[r²SCAN+rVV10] SnS2(1L)/Al2Se3(1L) stack (polar Al2Se3, α-In2Se3 prototype), 1×1 on 1×1 unit cells, mismatch taken up by the polar layer, its dipole directed away from SnS2, which is on the side with sixfold coordination (remark: not checked against measurements): interlayer binding energy = 15.87 meV/Å^2, vertical distance between the nearest atomic planes of adjacent layers = 3.200 Å, electrostatic potential step ΔV (upper minus lower vacuum) = -2.073 V, charge transfer in electrons from the polar layer to SnS2 = 2.20 ×10¹² cm⁻²